Crystal  Case  Functional  Remark  Segregation energy from the same sort of site in bulk CuAl2 (negative if bound) (most stable site) [eV]
Ag substituted for Al at the (211) twin boundary of the θ phase CuAl2  1.36 solute atoms per nm²  PBEsol  not checked against measurements; may include another fault beside the boundary  -0.36